Calculated properties

When a (100) film of MoFePtNi (about 7 Å thick, with Ru for the outermost Fe) is calculated with optPBE-vdW (remark: doubtful), the density of electronic states g(E) within roughly 0.2 eV on either side of the Fermi level is 1.145 states/eV per atom, the electron spin polarization in an energy window around EF is -9.78 % and the highest spin moment of any atom is 1.988 μB.
When the (010) surface of WMo in Cmme (8.9 Å slab) is calculated with r²SCAN, the surface energy σ is 3.25 J/m².
When a Cd_Sn⁰ center in ilmenite-type CdSnO3 (40-atom supercell, referenced to the pure elements) is calculated with HSE (remark: doubtful: it includes the strain energy of another functional's geometry), the defect formation enthalpy ΔHf is 6.02 eV.
When the (100) surface of UNi2As2 in P4/nmm (4.1 Å slab) is calculated with BEEF-vdW, the density of electronic states g(E) within roughly 0.2 eV on either side of the Fermi level is 1.305 states/eV per atom, the electron spin polarization in an energy window around EF is 48.95 % and the highest spin moment of any atom is 2.054 μB.
We ran LDA on MgCd2O3 in Cmc21 and found that its calculated smallest direct gap is 0.686 eV.
When a Zn_Ga center (site 2 of 2) in CaGa4O7 in C2/c (1/8 substitution) is calculated with HSE, the calculated maximum gap around the Fermi energy is 3.538 eV, the calculated energy of the lowest unoccupied state relative to the highest occupied state is 0.706 eV, the cell spin magnetic moment is 1 μB and the highest spin moment of any atom is 0.410 μB.
We ran HSE on the (111) surface of Sc6Si2C in Fm-3m (10.0 Å slab) (remark: doubtful: it includes the strain energy of another functional's geometry) and found that its surface energy σ is 1.16 J/m².
We ran EAM (force field) on the (10-11) surface of Pt7Ag6 in R-3m (13.5 Å slab) and found that its surface energy σ is 1.65 J/m².
We ran HSE on the (101) surface of Ti4CoGe3 in I4/mcm (8.8 Å slab) and found that its workfunction is 4.04 eV.
We ran PET-MAD-S 1.6 (machine-learned potential) on Zr3RhPd2Al3 in P-62m (remark: doubtful: it relaxed to a cell whose proportions differ from the given one's by over 8%) and found that its V/N is 17.5 Å³/atom.
We ran r²SCAN on MoFeCo3 in P1 and found that its vL (polycrystal) is 5.511 km/s, its transverse acoustic velocity vT in polycrystalline form is 2.506 km/s and its Debye temperature (elastic) is 367.5 K.
We ran GGA-PBEsol on the (110) surface of Rb2KCoH6 in Fm-3m (5.9 Å slab) and found that its calculated smallest direct gap is 0.959 eV.
We ran HSE on Ta3MnGa2C2 in P3m1 and found that its highest spin moment of any atom is 2.954 μB.
We ran GGA-PBEsol on CaMgS2O8 in P-3m1 and found that its C44 is 39.75 GPa, its Poisson's ratio (Voigt–Reuss–Hill average) is 0.288, its vL (polycrystal) is 6.773 km/s, its transverse acoustic velocity vT in polycrystalline form is 3.694 km/s and its Debye temperature (elastic) is 531.2 K.
We ran PET-OMat-S+D3(BJ) (machine-learned potential) on a Ge_Sn center in ZnIn2SnO6 in R3 (1/7 substitution) and found that its substitution energy is 0.16 eV.
When the (11-20) surface of Sc2CuGa3 in P3m1 (4.2 Å slab) is calculated with GGA-PBEsol, the surface energy σ is 1.58 J/m².
When Sb substituting for S (next to 6 Mg) in MgPbSSe in P-6m2 (1 in 8) is calculated with HSE, the calculated maximum gap around the Fermi energy is 0.491 eV and the calculated energy of the lowest unoccupied state relative to the highest occupied state is 0.000 eV.
When Al5GaS6 in Cm is calculated with r²SCAN (remark: doubtful: it includes the strain energy of another functional's geometry), the GaS–AlS mixing energy (C2/m endmembers as reference) is -3.485 meV per atom.
We ran HSE on the (10-10) surface of Zn3SeTe2 in P63mc (10.9 Å slab) and found that its calculated smallest direct gap is 2.238 eV.
We ran LDA on the (110) surface of Cs3Au2Br in P4/mmm (11.9 Å slab) (remark: doubtful: it includes the strain energy of another functional's geometry) and found that its surface energy σ is 0.23 J/m².
We ran PET-OMat-S (machine-learned potential) on Hg3SSe2 in Cc and found that its K0 is 43 GPa.
We ran HSE on the (100) surface of CaCu2As2 in P4/nmm (8.2 Å film) and found that its density of electronic states g(E) within roughly 0.2 eV on either side of the Fermi level is 0.372 states/eV per atom.
When a (010)-cut slab of IrNiO4 (~12 Å thick ({110} of the parent tetragonal lattice), outermost O replaced by S) is calculated with PBEsol+DMFT, the largest local d moment surviving at long times in the paramagnet is 1.304 μB and the max. instantaneous d moment is 1.618 μB.
When a P_As center in tetragonal Cu3AsS4 (1/4 substitution) is calculated with rMS-RPBEl (remark: doubtful: it includes the strain energy of another functional's geometry), the substitution energy is -0.47 eV.
When the (100) surface of WFe2Ni in I-4m2 (5.4 Å film) is calculated with r²SCAN, the surface energy σ is 2.92 J/m².
We ran r²SCAN on the (001) surface of Sc6Ru5Co in Immm (6.7 Å slab) and found that its workfunction is 4.29 eV.
When La3RhPt2Sn3 in P-62m is calculated with PET-MAD-S 1.6 (machine-learned potential), the Voigt–Reuss–Hill shear modulus is 41.26 GPa, the aggregate Young's modulus Y (VRH) is 106.7 GPa, the C11 is 131.6 GPa, the C12 is 47.11 GPa, the C13 is 70.85 GPa and the C33 is 139.3 GPa.
We ran OFR2 on an Ir_Ga⁰ center in Ir7Ga in Fm-3m (32-atom host supercell, Ga-rich regime) (remark: doubtful: it includes the strain energy of another functional's geometry) and found that its defect formation enthalpy ΔHf is 0.66 eV.
We ran MS-PBEl on Ba3CaRu4O12 in Amm2 (remark: doubtful: it includes the strain energy of another functional's geometry) and found that its CaRuO3–BaRuO3 mixing energy (Pnma endmembers as reference) is 14.83 meV per atom.
When Nb2FeB2 in P4/mbm is calculated with HSE, the density of electronic states g(E) within roughly 0.4 eV on either side of the Fermi level is 0.239 states/eV per atom, the electron spin polarization in an energy window around EF is -8.55 % and the highest spin moment of any atom is 2.874 μB.
When KGaPH in P3m1 is calculated with GGA-PBEsol, the static dielectric constant is 10.0.
We ran HSE on the (100) surface of Ti2Ag in I4/mmm (5.8 Å slab) (remark: doubtful: it includes the strain energy of another functional's geometry) and found that its surface energy σ is 1.97 J/m².